When a surface In atom (bonded to 4 O, and to C of the adsorbate; 1.1 Å below the adsorbate-free surface's top heavy atom) beside intact adsorbed AlMe3 on pristine surface of amorphous InGaZnO4 (surface coverage 0.86 nm⁻²) is calculated with r2SCAN ΔSCF on r2SCAN+rVV10 geometries (remark: its lab check passed, but had no case like this; one small patch, and a learned potential made the glass; at best metastable, as a reacted form is lower), the core-level In 3d5/2 binding-energy shift (relative to the substrate's own line) is -0.01 eV, the initial-state part of the In 3d5/2 shift (relative to the substrate's own line) is -0.07 eV and the final-state (screening) part of the In 3d5/2 shift (relative to the substrate's own line) is 0.06 eV.